First-principles data

| Formula | Symmetry | Case | Functional | Result |
|---|---|---|---|---|
| CeTeCl | P4/nmm | - | PBEsol | density of states within about 0.4 eV of the Fermi energy 2.461 states/eV per atom; electron spin polarization in an energy window around EF 88.56 %; maximum local spin moment 0.949 μ_B |
| YRhPtSi2 | Cmme | Ca dopant on an Y site, 1/6 substitution | PBEsol | density of states within about 0.4 eV of the Fermi energy 0.349 states/eV per atom |